## Ga3AsTe3 (R3m, rhombohedral)
MN15-L results
density of states within about 0.2 eV of the Fermi level: 0.243 states/eV per atom

## Nb4P5 (I4/m, tetragonal)
r2SCAN-L results
density of states within about 0.2 eV of the Fermi level: 0.556 states/eV per atom

## Ir6MoNb (P-6m2, hexagonal), [1-100] axis strained by +2.4%, remaining dimensions unchanged
GGA-PBEsol results
remark: doubtful: the average over energy may be far from the value at the Fermi level itself, and can even change the other way
density of states within about 0.2 eV of the Fermi level: 0.491 states/eV per atom

## Ti5HfGe4 (P4/m, tetragonal)
GGA-PBEsol results
density of states within about 0.2 eV of the Fermi level: 0.809 states/eV per atom

## Cu3AsS4 (I-42m, tetragonal), -2.4% biaxial strain parallel to (100)
r²SCAN results
density of states within about 0.2 eV of the Fermi level: 0.055 states/eV per atom
energy relative to the unstrained cell: 6.904 meV/atom
mean in-plane stress, positive in tension: -2.470 GPa

## Ga5NiLa3 (P-62m, hexagonal)
r²SCAN results
density of states within about 0.2 eV of the Fermi level: 0.556 states/eV per atom

## Ca2Al3Ga5 (Amm2), +3% biaxial strain in the (010) plane, other dimensions held
rSCAN results
density of states within about 0.2 eV of the Fermi level: 0.216 states/eV per atom

## TaMoS4 (P-6m2, hexagonal), -1.5% [0001] uniaxial strain
GW (G₀W₀@PBEsol) results
density of states within about 0.2 eV of the Fermi level: 0.358 states/eV per atom

## InGa2BSb4 (R3m)
r²SCAN results
density of states within about 0.2 eV of the Fermi level: 0.059 states/eV per atom
shear modulus (Hill average): 31.66 GPa
Young's modulus (Hill average): 79.82 GPa
elastic constant C11: 95.21 GPa
elastic constant C12: 34.92 GPa
elastic constant C13: 28.85 GPa

## L12 Cu3Au
HSE results
density of states within about 0.2 eV of the Fermi level: 0.222 states/eV per atom

## Cu3Co5 (Pmm2), on the lattice of Rh3Co5
GGA-PBEsol results
density of states within about 0.2 eV of the Fermi level: 0.980 states/eV per atom
spin polarisation near the Fermi level: -66.18 %
largest spin moment on one atom: 1.696 μB

## HfLa (Pm-3m, cubic)
r²SCAN results
remark: doubtful
density of states within about 0.2 eV of the Fermi level: 1.232 states/eV per atom
mean Fermi velocity: 3.053 10⁵ m/s

## Al3Ru4Mo (P4/mmm, tetragonal)
r²SCAN results
density of states within about 0.2 eV of the Fermi level: 0.358 states/eV per atom
shear modulus (Hill average): 125.3 GPa
Young's modulus (Hill average): 321.1 GPa
elastic constant C11: 415.9 GPa
elastic constant C12: 161.4 GPa
elastic constant C13: 154.9 GPa

## ZnPt3Sc4 (P4/mmm, tetragonal), (001)-plane biaxial strain: +1.6%, cell clamped out of plane
SG4 results
density of states within about 0.2 eV of the Fermi level: 0.558 states/eV per atom
mean in-plane stress, positive in tension: 4.294 GPa

## 4H-Ag (P63/mmc), +4.5% shear strain between [1-100] and [11-20]
SCAN results
density of states within about 0.2 eV of the Fermi level: 0.266 states/eV per atom
mean Fermi velocity: 14.33 10⁵ m/s

## CuCo2Ti3 (P4/mmm, tetragonal), [001], [100] shear strain component = +0.75%
GGA-PBEsol results
density of states within about 0.2 eV of the Fermi level: 1.175 states/eV per atom
energy relative to the unstrained cell: 0.137 meV/atom
shear stress: 0.448 GPa